perovskite SrTiO3, (110) film clamped to the lattice of SrVO3, space group Imm2
functional: r²SCAN+rVV10
remark: not checked against measurements
average bond length dav of Sr: 2.702 Å
length of the shortest bond to any strontium atom: 2.564 Å
ECoN(Sr): 11.3
maximum displacement of strontium atoms from their ideal sites: 0.02 Å
average bond length dav of Ti: 1.938 Å
length of the shortest bond to any titanium atom: 1.920 Å

SrTiO3 crystallized in a perovskite lattice, (111)-oriented film, in-plane lattice parameters fixed to those of SrRuO3, space group Cc (No. 9)
functional: r²SCAN+rVV10
remark: not checked against measurements
average bond length dav of Sr: 2.745 Å
length of the shortest bond to any strontium atom: 2.648 Å
ECoN(Sr): 11.6
maximum displacement of strontium atoms from their ideal sites: 0.05 Å
average bond length dav of Ti: 1.951 Å
length of the shortest bond to any titanium atom: 1.915 Å

perovskite SrTiO3 supercell of 8 formula units with 2 Ti replaced by Nb and 1 Sr removed, most stable arrangement identified, P2 cell fully relaxed at 0 GPa
functional: r²SCAN+rVV10
remark: not checked against measurements
average bond length dav of Sr: 2.720 Å
length of the shortest bond to any strontium atom: 2.594 Å
ECoN(Sr): 11.1
maximum displacement of strontium atoms from their ideal sites: 0.20 Å
average bond length dav of Nb: 1.972 Å
length of the shortest bond to any niobium atom: 1.899 Å

4H-structured SrCeO3, fully relaxed, space group P31c
functional: r²SCAN+rVV10
remark: not checked against measurements; the 4H hexagonal cell is probably only metastable; the 4H hexagonal cell's phonons weren't tested
average bond length dav of Sr: 2.537 Å
ECoN(Sr): 5.7
average bond length dav of Ce: 2.264 Å
ECoN(Ce): 6

perovskite SrTiO3 with 3 Ti replaced by Zr in a supercell of 8 formula units, single quasirandom supercell with P1 symmetry at zero stress
functional: r²SCAN+rVV10
remark: not checked against measurements
average bond length dav of Sr: 2.718 Å
length of the shortest bond to any strontium atom: 2.483 Å
ECoN(Sr): 9.9
maximum displacement of strontium atoms from their ideal sites: 0.17 Å
average bond length dav of Zr: 2.072 Å
length of the shortest bond to any zirconium atom: 2.035 Å

perovskite SrTiO3 supercell of 4 formula units with 1 Ti replaced by Mg and 1 O removed, cell relaxed to zero stress, most favorable configuration found, in space group Pm
functional: r²SCAN+rVV10
remark: not checked against measurements
average bond length dav of Sr: 2.709 Å
length of the shortest bond to any strontium atom: 2.459 Å
ECoN(Sr): 9.9
maximum displacement of strontium atoms from their ideal sites: 0.18 Å
average bond length dav of Ti: 1.926 Å
length of the shortest bond to any titanium atom: 1.750 Å

Ruddlesden-Popper Sr3Ti2O7 with 2 Sn for Ti in 2 formula units, lowest arrangement found, stress-free, space group P21/m
functional: r²SCAN+rVV10
remark: not checked against measurements
average bond length dav of Sr: 2.698 Å
length of the shortest bond to any strontium atom: 2.410 Å
ECoN(Sr): 9.1
maximum displacement of strontium atoms from their ideal sites: 0.06 Å
average bond length dav of Sn: 2.042 Å
length of the shortest bond to any tin atom: 2.034 Å

SrTiO3 in the perovskite structure with 1 La and 1 Al substituting for Sr and Ti, respectively, per 4 f.u., coherent epitaxial (111) film on SrRuO3, most stable of the arrangements tested, P1 structure
functional: r²SCAN+rVV10
remark: not checked against measurements; for one orientation of the dopants
average bond length dav of Sr: 2.727 Å
length of the shortest bond to any strontium atom: 2.589 Å
ECoN(Sr): 11.3
maximum displacement of strontium atoms from their ideal sites: 0.07 Å
average bond length dav of La: 2.676 Å
length of the shortest bond to any lanthanum atom: 2.562 Å

SrHfO3 crystallized in a perovskite lattice, (001) film, -2% epitaxial strain, P21/m structure
functional: r²SCAN+rVV10
remark: not checked against measurements
average bond length dav of Sr: 2.655 Å
length of the shortest bond to any strontium atom: 2.464 Å
ECoN(Sr): 8
maximum displacement of strontium atoms from their ideal sites: 0.13 Å
average bond length dav of Hf: 2.063 Å
length of the shortest bond to any hafnium atom: 2.047 Å

perovskite SrHfO3 with 1 Ga for Hf and 1 Nb for Hf in 8 formula units, lowest arrangement found, stress-free, space group P-1
functional: r²SCAN+rVV10
remark: not checked against measurements
average bond length dav of Sr: 2.709 Å
length of the shortest bond to any strontium atom: 2.493 Å
ECoN(Sr): 8.9
maximum displacement of strontium atoms from their ideal sites: 0.18 Å
average bond length dav of Hf: 2.070 Å
length of the shortest bond to any hafnium atom: 2.053 Å

Ruddlesden-Popper-type Sr5Ti4O13, (001) film clamped to the lattice of SrRuO3, space group Ccc2
functional: r²SCAN+rVV10
remark: not checked against measurements; its symmetry isn't settled
average bond length dav of Sr: 2.718 Å
length of the shortest bond to any strontium atom: 2.471 Å
ECoN(Sr): 10.6
maximum displacement of strontium atoms from their ideal sites: 0.03 Å
average bond length dav of Ti: 1.953 Å
length of the shortest bond to any titanium atom: 1.930 Å

(110)-stacked superlattice of perovskite-structured SrTiO3 and CaZrO3, 1 and 1 cation planes in turn, stress-free, space group Ccc2
functional: r²SCAN+rVV10
remark: not checked against measurements
average bond length dav of Sr: 2.689 Å
length of the shortest bond to any strontium atom: 2.479 Å
ECoN(Sr): 9.5
maximum displacement of strontium atoms from their ideal sites: 0.24 Å
average bond length dav of Ca: 2.423 Å
length of the shortest bond to any calcium atom: 2.323 Å